{"formula": "a free-standing (101) film of 2 cation layers cut from tetragonal (P42/nmc) Hf0.5Zr0.5O2", "case": "indexed on a 3.6 × 3.6 × 5.2 Å cell, Hf and Zr in alternate planes, with 4 × (O replaced by 2 F) on each face per 45 Å² cell", "xc": "r2SCAN+rVV10", "remark": "not checked against measurements; the film left that phase as it relaxed, and what it became depends on the search; the phase may yet survive in DFT", "mean nearest-neighbor cation–anion distance in cation layer 1 from the surface (two-face average) [Å]": 2.083}
{"formula": "unsupported 7-cation-layer (001) slab cleaved from ferroelectric o-HfO2 (Pca21)", "case": "polar axis [001], no adsorbates, faces labeled by the initial (as-cut) polarization direction", "xc": "r2SCAN+rVV10", "remark": "not checked against measurements; the film left that phase as it relaxed, and what it became depends on the search", "⟨d_bond⟩ in cation layer 1 from the P+ face [Å]": 2.052, "⟨d_bond⟩ in cation layer 2 from the P+ face [Å]": 2.112, "⟨d_bond⟩ in cation layer 3 from the P+ face [Å]": 2.119, "⟨d_bond⟩ in cation layer 4 from the P+ face [Å]": 2.119, "⟨d_bond⟩ in cation layer 5 from the P+ face [Å]": 2.117, "⟨d_bond⟩ in cation layer 6 from the P+ face [Å]": 2.086}
{"formula": "a free-standing (111) film of 5 cation layers cut from polar orthorhombic (Pca21) ZrO2", "case": "polar axis c, at +3% biaxial strain, bare", "xc": "r2SCAN+rVV10", "remark": "not checked against measurements", "⟨d_bond⟩ in cation layer 1 from the P+ face [Å]": 2.121, "⟨d_bond⟩ in cation layer 2 from the P+ face [Å]": 2.138, "⟨d_bond⟩ in cation layer 3 from the P+ face [Å]": 2.139, "⟨d_bond⟩ in cation layer 4 from the P+ face [Å]": 2.143, "⟨d_bond⟩ in cation layer 5 from the P+ face [Å]": 2.127}